DFT results

| Formula | Symmetry | Case | Method | Remark | Surface energy [J/m2] |
|---|---|---|---|---|---|
| Ca9Sc2O12 | P-3m1 | (01-12) surface | DFT (r2SCAN) | - | 1.24 |
| cubic ZrVNi$_4$ | F$\bar{4}$3m | (311) surface plane | DFT (r2SCAN) | - | 2.40 |
| monoclinic Mg$_2$Al$_4$B$_2$O$_{11}$ | C2/c | (31$\bar{1}$) surface plane | DFT (r2SCAN) | perhaps lowered by a distortion | 1.11 |
| cubic Na$_4$Al$_3$HSi$_3$O$_{12}$ | P$\bar{4}$3n | (110) surface plane | DFT (r2SCAN) | - | 0.86 |
| tetragonal MgBeSi$_2$N$_4$ | I$\bar{4}$ | (112) surface plane | DFT (r2SCAN) | - | 2.83 |
| orthorhombic Ba$_3$GeO | Pnma | (001) surface plane | r2SCAN+rVV10 | - | 0.63 |
| Sc13Ru7IrPt6Si | P1 | (001) surface | DFT (r2SCAN) | - | 1.96 |
| CsRbPtGe2 | P-1 | (010) surface | r2SCAN+rVV10 | - | 0.33 |
| monoclinic Cs$_2$CrO$_4$ | C2/m | (100) surface plane, treated as non-magnetic | r2SCAN+U | - | 0.13 |
| CsGa4O(OH)3F8 | Pm | (021) surface | DFT (r2SCAN) | - | 0.64 |
| orthorhombic CuMnS$_2$ | Pnma | (102) surface plane | DFT (r2SCAN) | - | 0.46 |
| chalcopyrite CuGaS$_2$ | I$\bar{4}$2d | (111) surface plane | r2SCAN+rVV10 | may be polar | 0.90 |
| orthorhombic Sc$_6$HfZr$_2$ | Amm2 | (001) surface plane | DFT-PBEsol | - | 1.36 |
| triclinic CdSn$_{23}$O$_{36}$ | P1 | (0001) surface plane | r2SCAN+rVV10 | - | 0.12 |
| hexagonal CaRh$_2$Zn$_3$ | P6/mmm | (21$\bar{3}$1) surface plane | DFT-PBEsol | - | 1.45 |
| orthorhombic Co$_5$Al$_3$ | Cmmm | (110) surface plane | DFT (r2SCAN) | - | 2.55 |